First-principles data

With PBE, we obtain for Pt8GeSi3 (P2/m) (+1% biaxial strain in the (001) plane) a volume of 16.3 Å³/atom. Calculations on O<sub>4</sub>ScTi<sub>3</sub> (Cmmm) with MACE-MPA-0 (machine-learned potential) yield a lowest optical phonon at the zone centre (negative if imaginary) of -171.4 cm⁻¹. Calculations on CoTa (P-6m2) with PBEsol (remark: doubtful) yield a net magnetic moment of 0.42 μB/atom. Calculations on MoSSe<sub>3</sub>V (P3m1) (biaxial ε<sub>∥</sub> = +2%, (0001) plane) with PBE yield a calculated band gap of 0.00 eV. With TPSS, we obtain for Al<sub>2</sub>Si<sub>2</sub>Sr (P-3m1) (P = 1 GPa) a density of states within about 0.2 eV of the Fermi level of 0.133 states/eV per atom. Calculations on a two-dimensional crystal of GeP (+1% in-plane biaxial strain) with PBEsol yield a calculated smallest direct gap of 1.769 eV. With PBE, we obtain for MoNbPt<sub>4</sub>Si<sub>6</sub> (Pm) a density of states within about 0.4 eV of the Fermi level of 0.229 states/eV per atom. Calculations on L12 AuCu3 (Pm-3m) with LDA (remark: doubtful) yield a mean Fermi velocity of 8.653 10⁵ m/s. Calculations on Au<sub>7</sub>Bi<sub>3</sub>In<sub>3</sub>Sn<sub>2</sub> (P3m1) with PET-MAD-S 1.6 (machine-learned potential) yield an elastic constant C44 of 7.88 GPa, a Poisson's ratio (Hill average) of 0.474, a longitudinal speed of sound in a polycrystal of 2.424 km/s, a transverse speed of sound in a polycrystal of 0.536 km/s and an elastic Debye temperature of 62.76 K. Calculations on vacancy-ordered double perovskite Cl<sub>6</sub>Cs<sub>2</sub>Pt with PBEsol yield a bulk modulus of 12 GPa. With HSE06@PBE, we obtain for Ge<sub>5</sub>Si<sub>4</sub>Sn (Cm) (biaxial ε<sub>∥</sub> = +1.2%, (010) plane) a calculated smallest direct gap of 1.003 eV. Calculations on BaO<sub>6</sub>PbZr<sub>2</sub> (Pmm2) (uniaxial strain ε = -0.8% along [001]) with MACE-MPA-0 (machine-learned potential) yield a volume of 15.3 Å³/atom. Calculations on ScMg2TaO6 (Fm-3m) with MACE-MPA-0 (machine-learned potential) yield a formation energy of -2.64 eV/atom. Calculations on CGeSi<sub>8</sub> (Imm2) (applied [010]–[100] shear of +1.12%) with GFN1-xTB (tight binding) yield an energy relative to the unstrained cell of 0.280 meV/atom and a shear stress of 0.409 GPa. Calculations on AsBPSb (R3m) with r2SCAN yield a formation energy of 0.01 eV/atom. Calculations on Al<sub>3</sub>AsGa<sub>3</sub>P<sub>5</sub> (Pmm2) (uniaxial strain ε = -0.5% along [100]) with GFN1-xTB (tight binding) yield an energy relative to the unstrained cell of 0.158 meV/atom and a uniaxial stress, positive in tension of -0.463 GPa.